1. NaLuS2 [R-3m]: r2SCAN+rVV10 theoretical density 5.12 g/cm^3, decomposition energy (negative if stable) -182 meV/atom, E_coh per atom 5.09 eV atom⁻¹
2. SrLi8 [#126]: DFT (r2SCAN) net magnetization 0.00 μB/atom
3. Zr2Br3Cl [#8]: r2SCAN+rVV10 formation energy from the elements -1.62 eV atom⁻¹
4. BaTl2SiS4 [#121]: DFT (PBE) formation energy from the elements -0.95 eV atom⁻¹